Calculated properties

formula & space group & system & functional & remark & result \\
\hline
BN & F-43m & Fe on B's site & DD-RSH-CAM & less sure for a partly filled d or f shell; a charge may not be stable; this method missed its lab check & (2+/+) charge transition level above the VBM 0.04 eV; (2+/+) charge transition level below the CBM 6.50 eV; (+/0) charge transition level above the VBM 0.19 eV; (+/0) charge transition level below the CBM 6.35 eV \\
bare amorphous Al2O3 & - & reaction AlCl3(TMEDA)* + 3 H* (on O) → Al vacancy holding 3 H + AlCl3(TMEDA)(g) (TMEDA = tetramethylethylenediamine) at a top Al atom (originally bonded to 3 O), 1.11 nm² cell & rev-vdW-DF2//r2SCAN+rVV10 & not checked against measurements; a state may be metastable; one patch of a glass that a learned potential made & desorption energy (E$_{des}$) of the etch product 2.05 eV \\
(111)-oriented CoSi$_{2}$ with a bare surface ending in the atomic planes Si, Co, Si & - & surface Co atom (bonded to 7 Si, and to I of the adsorbate; 0.5 Å below the adsorbate-free surface's top heavy atom; one of 2 alike) beside reacted SiH2I2 (split into SiH2 (on Co and Si) and 2 × I (on Co and Si)), 0.91 nm⁻² coverage & r2SCAN on r2SCAN+rVV10 geometries & other products may be lower & Bader atomic charge q(Co) in the electronic ground state -0.92 e; Q$_{Bader}$ of Co (final state, incl. core-hole charge) -0.65 e \\
fragmentation of an isolated RuH(CO)$_{4}$ molecule into RuH(CO)$_{3}$⁻ and CO upon electron attachment & - & - & B2GP-PLYP-D3(BJ)//ωB97X-D3(BJ) & not checked against measurements & 0 K thermochemical limit for the reaction -1.05 eV \\